Nb2W2Mo3C7 (space group P3m1, trigonal) was studied in SG4, where its density of electronic states g(E) within roughly 0.4 eV on either side of the Fermi level equals 0.374 states/eV per atom. Within DFT-r2SCAN, La substituting for Ba in Ba2Nb5O9 (space group P4/mmm) (1 in 4) is found to have a ΔE_sub of 0.42 eV.